formula  symmetry  case  theory  remark  result  lab value
Ba2NbTiO6  P4/mmm  -2% biaxial strain in the (110) plane  DFT-LDA  -  density of states within about 0.2 eV of the Fermi level 0.184 states/eV per atom; energy relative to the unstrained cell 12.85 meV/atom; mean in-plane stress, positive in tension -8.380 GPa  -
rhombohedral Ga<sub>8</sub>P<sub>3</sub>NAs<sub>4</sub>  R3m, No. 160  -  revPBE  -  formation energy -0.3 eV/atom  -
TiPt<sub>2</sub>S<sub>2</sub>Se<sub>4</sub>  -  nanosheet, -2% uniaxial strain along a shortest lattice vector  DFT-LDA  doubtful  electron affinity 5.2 eV  -
monoclinic Ba<sub>2</sub>LaNbO<sub>6</sub>  C2/m, No. 12  -  PW91  -  electron effective mass 0.77 m_e  -
RuNi  R-3m  +0.75% biaxial strain in the (0001) plane  AM05  -  calculated band gap 0.0 eV  -
rhombohedral ordered Mg<sub>0.5</sub>Zn<sub>0.5</sub>O  R-3m, No. 166  -1.2% uniaxial strain along [0001]  DFT-LDA  doubtful  hole mass (harmonic mean over directions) 1.098 m_e  -
rhombohedral SrFe<sub>2</sub>HfO<sub>6</sub>  R3, No. 146  +2% biaxial strain in the (0001) plane  GGA-PBE  -  magnetic moment 0.0 μB/atom  -
zinc-blende CuCl  F-43m  -  GFN1-xTB (tight binding)  -  calculated band gap 1.8 eV  band gap 3.4 eV (0 K)
TaNbN2  Imm2  -  rev-vdW-DF2  -  volume 11 Å³/atom  -
corundum-type In<sub>2</sub>O<sub>3</sub>  -  +2% biaxial strain in the (0001) plane  GGA-PBE  -  energy relative to the unstrained cell 9.050 meV/atom; mean in-plane stress, positive in tension 5.577 GPa  -
rhombohedral ordered CdS<sub>0.5</sub>Se<sub>0.5</sub>  R-3m, No. 166  -  DFT-LDA  -  mean Fermi velocity 3.723 10⁵ m/s  -
Sn5SeTe4  I4/mmm  -  GGA-PBE  without LO-TO splitting  highest zone-center phonon 125 cm-1  -